{"formula": "GaEt3 adsorbed on fluorinated wurtzite ZnO(10-10), with 11.9 F per nm²", "case": "associative (non-dissociative) adsorption at 0.75 nm⁻²", "xc": "r²SCAN+rVV10", "remark": "partly dissociated, with a bond stretched by over 18%; the surface is metastable, as it has a lower form; at best metastable, as a reacted form is lower in r2SCAN+rVV10; a bond of the surface opens", "shortest bond length between an C atom of the adsorbate and an Zn atom of the surface [Å]": 2.00, "shortest bond length between an Ga atom of the adsorbate and an F atom of the surface [Å]": 1.98, "maximum adsorption-induced Ga–C bond length change [Å]": 0.474}